Computed values

## Ir(CF3C(O)CC(CF3)O) adsorbed on Ir(100)
rev-vdW-DF2 results
shortest Ir-Ir bond length at the adsorbate/surface interface: 2.48 Å
closest O(ads)–Ir(surf) contact: 2.10 Å
closest C(ads)–Ir(surf) contact: 2.08 Å
longest intra-adsorbate O-C bond length: 1.39 Å
longest C-C bond length in the adsorbate: 1.55 Å
Ir–O bond length in the adsorbate: 2.04 Å